{"compound": "a-SiO2 (4.1 OH/nm²)", "system": "C atom (in C8H18MoN2; bonded to N and 3 C; C-N 1.44 Å, C-C 1.53 Å) of the adsorbed product of the step O-H* + O-Mo(NtBu)2(NMe2)* → (O)2Mo(NtBu)2* + HNMe2 (earlier: Mo(NtBu)2(NMe2)2 binds at O-H and loses NMe2 as HNMe2), coverage 0.69 × 10¹⁴ cm⁻²", "method": "PBEsol ΔSCF on r2SCAN+rVV10 geometries", "remark": "its lab check passed, but had no case like this; one small patch, and a learned potential made the glass; the surface is metastable, as it has a lower form; the product may have lower forms", "C 1s binding energy (referenced to the vacuum level of the adsorbate-free surface, calibrated to one measured line) [eV]": 291.79}